formula & case & theory & remark & Lu segregation energy relative to the film centre, negative when favourable [eV per Lu] \\
\hline
freestanding (101)-oriented tetragonal Hf$_{0.5}$Zr$_{0.5}$O$_{2}$ (P42/nmc) thin film with a thickness of 6 cation layers & hkl for a, b, c = 3.6, 3.6, 5.2 Å, Hf and Zr on alternating planes, no adsorbates, 2 Lu_Hf and 1 V_O in each 45 Å² surface cell, dopants in the first subsurface cation layer & one-shot HSE06 on r2SCAN+rVV10 orbitals and geometries & the same calculation in r2SCAN+rVV10 missed its lab check; the doped film is only metastable with the dopants in the middle; includes a rearrangement of a face with the dopants in the middle & -0.520 \\
a free-standing (0001) film of 6 cation layers cut from hexagonal (P-3m1) La2O3 & indexed on a 3.9 × 3.9 × 6.1 Å cell, 2×2 cell, bare, doped with 1 Lu for La per 53 Å² cell, dopants in the second cation layer & LDA on r2SCAN+rVV10 geometries & the same calculation in r2SCAN+rVV10 missed its lab check & -0.316 \\